crystal & case & theory & remark & reverse barrier (from the adsorbed products) [eV] \\
\hline
α-cristobalite SiO2(101) with 4.9 single silanols per nm² & etch step (*O)3Sn(OH) + HCl(g) → (*O)3SnCl + H2O(g) (HCl replacing OH; Sn in place of the reacting Si atom), 1.63 nm² cell & RPBE//r2SCAN+rVV10 & r2SCAN+rVV10 missed its lab check on barriers; a higher saddle may lie on the way; the saddle covers only a later part of the step; the saddle covers only part of the step & 0.28 \\